rhombohedral ZnSc₈Hf₇N₁₆ (R-3m), (10-14) face by r²SCAN => γ_surf 1.5 J/m²
orthorhombic Li₂PbSe₃ (Cmc2₁), (110) face by r2SCAN+rVV10 => γ_surf 0.3 J/m²
rhombohedral ordered GeTe₀.₇₅S₀.₂₅ (R-3m), temperature: 600, bands: hse06, carriers: holes, doping: 19 by phonons at Γ and the response to a field (r2SCAN+rVV10) => total (electronic + ionic) dielectric constant passed to AMSET 31.9, polar phonon effective energy ħω_eff 21 meV
tetragonal RbOsO₄ (I4₁/a), u: 8.0, double counting: following, kelvin: 600 by r2SCAN+DMFT at 600 K with U = 8 eV, paramagnetic => maximum single-axis long-lived local moment of the paramagnetic phase from DMFT 0.65 μ_B
Ba2CdTaO6 (Fm-3m) by r²SCAN => cell volume per atom 15 Å3/atom
rhombohedral Ta₆Zn₇ (R-3m) by r²SCAN => magnetization M 0.0 μ_B/atom
tetragonal Li₂HfTiIr₂GeSi (P-4m2), temperature: 300 by Boltzmann equation in PET-OMat, on a structure that the potential relaxed and DFT didn't => isotropic average of the lattice thermal conductivity κl at 300 K from MLP-based BTE calculations 11.67 W/m-K, lattice thermal conductivity along the most conductive direction at 300 K from the Boltzmann transport equation with a machine-learned potential 11.81 W/m-K, lattice contribution to the thermal conductivity at 300 K, minimized over direction (Boltzmann equation, ML interatomic potential) 11.39 W/m-K, lattice thermal conductivity anisotropy ratio κ_max/κ_min at 300 K (BTE, machine-learned potential) 1.04, average isotopically pure lattice thermal conductivity at 300 K (BTE, machine-learning potential) 11.86 W/m-K, average fractional linewidth Γ/ω at T = 300 K from the phonon BTE with an ML potential 0.63 %
triclinic RbCrTiV₂O₈ (P-1) by r2SCAN+U => formation energy per atom -2.6 eV atom⁻¹
orthorhombic NaC₄ (Immm) by r²SCAN => formation energy per atom 0.0 eV atom⁻¹
orthorhombic Lu₂Sc₄SiS₅ (Cmcm) by r²SCAN => modulus of elasticity in shear 66 GPa, Young's modulus (Y) 161 GPa
MgSnAsP (R3m) by r²SCAN => magnetization M 0.0 μ_B/atom
tetragonal La₂BiTe₃ (P-4m2), (111) face by r2SCAN+rVV10 => γ_surf 0.6 J/m²
trigonal PbNd₃Hf₃SbO₁₄ (P3₁21), temperature: 300 by Boltzmann equation in r2SCAN => mean phonon Γ/ω (r2SCAN, 300 K) 5.9 %, proportion of κL due to wave-like phonon tunnelling at 300 K (Boltzmann equation, r2SCAN) 69.00 %
orthorhombic Ga₂Se₃ by vdW-DF-cx => formation energy per atom -0.5 eV atom⁻¹ [measured: Ga2Se3 (phase not stated): formation enthalpy = -405.85 kJ/mol (298 K)]
monoclinic Cs₂Hf₆O₁₃ (C2/m), (100) face by r²SCAN => IP 5.0 eV
rhombohedral Pb₄Bi₃ (R-3), (3-2-12) face by r2SCAN+rVV10 => workfunction 4.0 eV
orthorhombic Ni₅Al₆O₁₄ (Pmma) by r²SCAN => calculated density 4.82 g/cm³, ΔE vs. competing phases 21 meV atom⁻¹, cohesion energy 5.82 eV atom⁻¹
orthorhombic GeRuSe (Pmn2₁) by r2SCAN+rVV10 => modulus of elasticity in shear 100 GPa, Young's modulus (Y) 244 GPa
monoclinic CaB₂C₁₄ (Pm) by r²SCAN => calculated density 2.18 g/cm³, ΔE vs. competing phases 43 meV atom⁻¹, cohesion energy 7.21 eV atom⁻¹
orthorhombic Ti₂NbN₄ (Cmmm) by GGA-PBEsol => formation energy per atom -1.3 eV atom⁻¹
triclinic FeMoO₃ (P-1) by r2SCAN+U with independent particles and r2SCAN+U's gap => spread in the absorption edge across light polarizations 0.36 eV, ε∞ (IPA) 6.28, α(589 nm) 6.99 per μm, photovoltaic efficiency limit for an absorber thickness of 30 nm 7.0 %
hexagonal Cu₂Te (P6₃/mmc) by r²SCAN => computed Eg 0.0 eV [measured: Cu2Te (phase not stated): optical gap = 1.04 eV (approximate value, optical)]
orthorhombic Cs₂Hg₂ZnSnAs₄ (C222), temperature: 300 by Boltzmann equation in PET-MAD, on a structure that the potential relaxed and DFT didn't => isotropic average of the lattice thermal conductivity κl at 300 K from MLP-based BTE calculations 0.60 W/m-K, lattice thermal conductivity along the most conductive direction at 300 K from the Boltzmann transport equation with a machine-learned potential 0.85 W/m-K, lattice contribution to the thermal conductivity at 300 K, minimized over direction (Boltzmann equation, ML interatomic potential) 0.24 W/m-K, lattice thermal conductivity anisotropy ratio κ_max/κ_min at 300 K (BTE, machine-learned potential) 3.47, average isotopically pure lattice thermal conductivity at 300 K (BTE, machine-learning potential) 0.61 W/m-K, average fractional linewidth Γ/ω at T = 300 K from the phonon BTE with an ML potential 3.31 %
InNbO3 (R-3) by r2SCAN+rVV10 => bulk modulus 39 GPa